Computed values

When NbW2AlN4 (space group P3m1) is calculated with r2SCAN meta-GGA, the a-axis lattice constant is 3.017 Å, the cell parameter along the c axis is 11.90 Å, the density is 9.618 g cm⁻³ and the average nearest-neighbor distance is 1.926 Å.